hybrid DFT (HSE06) gives Sn3MoSe2Te6 (P3m1) (remark: doubtful: it includes the strain energy of another functional's geometry) an E_form of -0.01 eV atom⁻¹.
DFT-PBEsol predicts that CdMnSSe (Pmm2) (spins ferromagnetic) has an E_form of -0.45 eV atom⁻¹.
hybrid DFT (HSE06) gives ordered MgSn2Se2.5Te0.5 (P3m1) (remark: doubtful: it includes the strain energy of another functional's geometry) an E_form of -0.64 eV atom⁻¹.
DFT (LDA) gives BaCdH4F8 (F222) (remark: doubtful: it includes the strain energy of another functional's geometry) an E_form of -2.47 eV atom⁻¹.
BLYP gives CoCu3Sn4 (P-3m1) (remark: doubtful: it includes the strain energy of another functional's geometry) an E_form of 0.13 eV atom⁻¹.
DFT (r2SCAN) predicts that YMnGe2 (Cmcm) (remark: not the ground state; doubtful) has an E_form of -0.50 eV atom⁻¹.
DFT (LDA) gives AlB3N4 (R3m) (remark: doubtful: it includes the strain energy of another functional's geometry) an E_form of -1.60 eV atom⁻¹.
MACE-MPA-0 (machine-learned potential) predicts that Ti3CrCN (Amm2) has an E_form of -0.86 eV atom⁻¹.